DFT results

DFT (r2SCAN) predicts that HfZr<sub>2</sub>Ga<sub>2</sub> intermetallic (P4/mbm) has an elastic stiffness C11 of 231 GPa, an elastic stiffness C12 of 60.3 GPa, an elastic stiffness C13 of 93.0 GPa, an elastic stiffness C33 of 151 GPa, an elastic stiffness C44 of 101 GPa and an elastic stiffness C66 of 73.5 GPa.
r2SCAN+rVV10 predicts that PS<sub>2</sub>ScSe<sub>2</sub> (P-1) has an elastic stiffness C44 of 6.8 GPa, an elastic stiffness C55 of 12.7 GPa, an elastic stiffness C66 of 20.7 GPa, an elastic stiffness C14 of 1.9 GPa, an elastic stiffness C15 of -2.8 GPa and an elastic stiffness C16 of -15.7 GPa.
r2SCAN+rVV10 predicts that C<sub>16</sub>H<sub>11</sub>NO<sub>2</sub> (P-1) has an elastic stiffness C44 of 26.3 GPa, an elastic stiffness C55 of 13.8 GPa, an elastic stiffness C66 of 8.7 GPa, an elastic stiffness C14 of 4.2 GPa, an elastic stiffness C15 of 7.0 GPa and an elastic stiffness C16 of 0.7 GPa.
DFT (r2SCAN) gives AsNZr<sub>3</sub> (Cmcm) an elastic stiffness C11 of 284 GPa, an elastic stiffness C12 of 118 GPa, an elastic stiffness C13 of 115 GPa, an elastic stiffness C22 of 227 GPa, an elastic stiffness C23 of 118 GPa and an elastic stiffness C33 of 330 GPa.
r2SCAN+U+rVV10 predicts that FeOF3 (P-1) has an elastic stiffness C24 of 0.8 GPa, an elastic stiffness C25 of 0.2 GPa, an elastic stiffness C26 of 0.0 GPa, an elastic stiffness C34 of 0.0 GPa, an elastic stiffness C35 of 0.0 GPa and an elastic stiffness C36 of 0.0 GPa.
r2SCAN+rVV10 gives SiAs4Se8 (F-43m) an elastic stiffness C11 of 47.7 GPa, an elastic stiffness C12 of 37.6 GPa and an elastic stiffness C44 of 10.8 GPa.
DFT (r2SCAN) gives manganese gallium germanide (Mn<sub>2</sub>Ga<sub>2</sub>Ge) (C2/m) an elastic stiffness C11 of 123 GPa, an elastic stiffness C12 of 55.0 GPa, an elastic stiffness C13 of 11.5 GPa, an elastic stiffness C22 of 141 GPa, an elastic stiffness C23 of 17.9 GPa and an elastic stiffness C33 of 208 GPa.
r2SCAN+rVV10 gives strontium phosphide (Sr<sub>4</sub>P<sub>3</sub>) (I-43d) an elastic stiffness C11 of 91.7 GPa, an elastic stiffness C12 of 21.5 GPa and an elastic stiffness C44 of 19.0 GPa.
DFT (r2SCAN) predicts that Y<sub>3</sub>CoGa<sub>3</sub> intermetallic (C2/m) has an elastic stiffness C46 of 3.7 GPa.
DFT (r2SCAN) predicts that Y3Pt2Si4 (C2/m) has an elastic stiffness C44 of 64.4 GPa, an elastic stiffness C55 of 76.7 GPa, an elastic stiffness C66 of 59.6 GPa, an elastic stiffness C15 of -28.7 GPa, an elastic stiffness C25 of -19.0 GPa and an elastic stiffness C35 of -33.7 GPa.
r2SCAN+rVV10 predicts that indium gallium selenide (InGaSe<sub>3</sub>) (Cc) has an elastic stiffness C44 of 13.2 GPa, an elastic stiffness C55 of 20.9 GPa, an elastic stiffness C66 of 19.4 GPa, an elastic stiffness C15 of 9.2 GPa, an elastic stiffness C25 of -6.5 GPa and an elastic stiffness C35 of 4.3 GPa.
DFT (r2SCAN) gives RhSn (Pnma) an elastic stiffness C11 of 248 GPa, an elastic stiffness C12 of 128 GPa, an elastic stiffness C13 of 110 GPa, an elastic stiffness C22 of 164 GPa, an elastic stiffness C23 of 108 GPa and an elastic stiffness C33 of 130 GPa.
DFT (r2SCAN) predicts that Sc4Ga3 (R-3) has an elastic stiffness C15 of 17.8 GPa.
DFT (r2SCAN) gives Pd<sub>5</sub>Cu<sub>2</sub>Sn intermetallic (I4/mmm) (remark: elastically unstable) an elastic stiffness C11 of 144 GPa, an elastic stiffness C12 of 186 GPa, an elastic stiffness C13 of 157 GPa, an elastic stiffness C33 of 203 GPa, an elastic stiffness C44 of 86.3 GPa and an elastic stiffness C66 of 105 GPa.
DFT (r2SCAN) predicts that parkerite-type Bi<sub>2</sub>Rh<sub>3</sub>S<sub>2</sub> has an elastic stiffness C44 of 30.7 GPa, an elastic stiffness C55 of 20.0 GPa, an elastic stiffness C66 of 32.2 GPa, an elastic stiffness C15 of 1.2 GPa, an elastic stiffness C25 of -1.0 GPa and an elastic stiffness C35 of -1.5 GPa.
DFT (r2SCAN) predicts that ScTaPd<sub>6</sub> intermetallic (P4/mmm) has an elastic stiffness C11 of 282 GPa, an elastic stiffness C12 of 148 GPa, an elastic stiffness C13 of 144 GPa, an elastic stiffness C33 of 280 GPa, an elastic stiffness C44 of 108 GPa and an elastic stiffness C66 of 113 GPa.
r2SCAN+rVV10 gives CaHPO<sub>3</sub>·H<sub>2</sub>O (P2<sub>1</sub>/c) an elastic stiffness C11 of 57.4 GPa, an elastic stiffness C12 of 24.8 GPa, an elastic stiffness C13 of 43.8 GPa, an elastic stiffness C22 of 115 GPa, an elastic stiffness C23 of 34.5 GPa and an elastic stiffness C33 of 108 GPa.
DFT (r2SCAN) gives lanthanum nickel palladium phosphide (LaNiPdP<sub>2</sub>) (P4/nmm) an elastic stiffness C11 of 205 GPa, an elastic stiffness C12 of 101 GPa, an elastic stiffness C13 of 97.0 GPa, an elastic stiffness C33 of 228 GPa, an elastic stiffness C44 of 85.7 GPa and an elastic stiffness C66 of 54.4 GPa.
DFT (r2SCAN) predicts that Ti2TaVC4 (P2/m) has an elastic stiffness C44 of 223 GPa, an elastic stiffness C55 of 222 GPa, an elastic stiffness C66 of 216 GPa, an elastic stiffness C15 of -14.2 GPa, an elastic stiffness C25 of 19.4 GPa and an elastic stiffness C35 of 4.5 GPa.
DFT (r2SCAN) predicts that TiNbGaAl intermetallic (Pmmm) has an elastic stiffness C44 of 118 GPa, an elastic stiffness C55 of 124 GPa and an elastic stiffness C66 of 106 GPa.
DFT (r2SCAN) predicts that Sr<sub>8</sub>PtIn<sub>2</sub> intermetallic (C2/m) has an elastic stiffness C46 of 4.5 GPa.
DFT (r2SCAN) predicts that strontium calcium fluoride (SrCa<sub>2</sub>F<sub>7</sub>) (C2/m) has an elastic stiffness C46 of 6.3 GPa.
DFT (r2SCAN) predicts that magnesium hafnium fluoride (MgHfF<sub>6</sub>) (Fm-3m) has an elastic stiffness C11 of 205 GPa, an elastic stiffness C12 of 21.9 GPa and an elastic stiffness C44 of 22.1 GPa.
DFT (r2SCAN) gives Ba4B2ON4 (Cmce) an elastic stiffness C44 of 38.3 GPa, an elastic stiffness C55 of 11.6 GPa and an elastic stiffness C66 of 6.7 GPa.
DFT (r2SCAN) predicts that V<sub>12</sub>Au<sub>3</sub>Al intermetallic (Pmmm) has an elastic stiffness C11 of 290 GPa, an elastic stiffness C12 of 78.8 GPa, an elastic stiffness C13 of 70.1 GPa, an elastic stiffness C22 of 304 GPa, an elastic stiffness C23 of 74.1 GPa and an elastic stiffness C33 of 294 GPa.
r2SCAN+rVV10 predicts that silver gallium tin selenide (AgGaSnSe<sub>4</sub>) (I-4) has an elastic stiffness C16 of 0.6 GPa.
DFT (r2SCAN) gives ytterbium aluminum silicide (YbAl<sub>2</sub>Si<sub>2</sub>) (P-3m1) an elastic stiffness C11 of 148 GPa, an elastic stiffness C12 of 53.4 GPa, an elastic stiffness C13 of 33.3 GPa, an elastic stiffness C33 of 109 GPa, an elastic stiffness C44 of 49.4 GPa and an elastic stiffness C14 of 9.6 GPa.
r2SCAN+rVV10 gives AgBiP<sub>2</sub>Se<sub>6</sub> (R-3) an elastic stiffness C11 of 67.7 GPa, an elastic stiffness C12 of 32.7 GPa, an elastic stiffness C13 of 11.3 GPa, an elastic stiffness C33 of 28.0 GPa, an elastic stiffness C44 of 10.1 GPa and an elastic stiffness C14 of -0.7 GPa.
DFT (r2SCAN) predicts that copper mercury aluminum sulfide (CuHg<sub>2</sub>AlS<sub>4</sub>) (I-4) has an elastic stiffness C16 of -0.7 GPa.
r2SCAN+rVV10 predicts that barium gallium arsenide (Ba<sub>3</sub>Ga<sub>2</sub>As<sub>4</sub>) (C2/c) has an elastic stiffness C11 of 71.7 GPa, an elastic stiffness C12 of 19.9 GPa, an elastic stiffness C13 of 32.8 GPa, an elastic stiffness C22 of 101 GPa, an elastic stiffness C23 of 26.0 GPa and an elastic stiffness C33 of 58.2 GPa.
r2SCAN+rVV10 gives C<sub>10</sub>H<sub>12</sub>CdN<sub>10</sub>O<sub>4</sub>S<sub>2</sub> (P2<sub>1</sub>/c) an elastic stiffness C11 of 21.2 GPa, an elastic stiffness C12 of 13.2 GPa, an elastic stiffness C13 of 10.0 GPa, an elastic stiffness C22 of 33.5 GPa, an elastic stiffness C23 of 21.5 GPa and an elastic stiffness C33 of 33.7 GPa.
DFT (r2SCAN) predicts that Pd3Te2 (Cmcm) has an elastic stiffness C11 of 155 GPa, an elastic stiffness C12 of 82.9 GPa, an elastic stiffness C13 of 104 GPa, an elastic stiffness C22 of 141 GPa, an elastic stiffness C23 of 101 GPa and an elastic stiffness C33 of 173 GPa.